DFT results

N occupying the oxygen site in amorphous 2:2:1 In-Ga-Zn oxide, on a threefold O site with Ga (1.85, 1.86 Å) and In (2.25 Å) neighbors in the defect-free host, Fermi energy at the conduction band edge, with respect to ½N2 and ½O2 / r2SCAN meta-GGA (remark: a learned potential made the glass; not checked against measurements, and a related check on crystals missed; one site in one model) / charged-state formation energy (q = +1): 5.75 eV / charged-state formation energy (q = -1): 4.40 eV
monoclinic HfO2 (space group P21/c), Au on Hf's site, charge +2, spin 1/2, about C1 symmetry, nucleus: Hf with 7 O at 2.01 to 2.29 Å, 2.19 Å from the atom with the most spin, mean of 2 alike / PBEsol on HSE06 geometries (remark: the isotropic part lacks core polarization) / isotropic hyperfine coupling constant of ¹⁷⁷Hf: -11.2 MHz / ¹⁷⁷Hf dipolar HFC A_dip (A∥ = A_iso + 2A_dip): 0.58 MHz
Ga(OH)2⁻ + OH channel of dissociative attachment to Ga(OH)3 in the gas phase / r2SCAN-D4//ωB97X-D3(BJ) (remark: not checked against measurements) / minimum energy thermochemically required for the reaction at 0 K: 2.20 eV
a single Cu adatom at an A step (with a square microfacet), with Si in every second site of its edge, of Cu(111) / transition-state theory on r2SCAN+rVV10 (remark: this method missed its lab check on barriers; the added element's arrangement is assumed; the prefactor is assumed, and may be tenfold off) / exchange-mediated step-descent rate per path, 25 °C: 2.7e+08 s⁻¹ / exchange-mediated step-descent rate per path, 100 °C: 1.6e+09 s⁻¹ / exchange-mediated step-descent rate per path, 250 °C: 1.3e+10 s⁻¹ / exchange-mediated step-descent rate per path, 400 °C: 3.9e+10 s⁻¹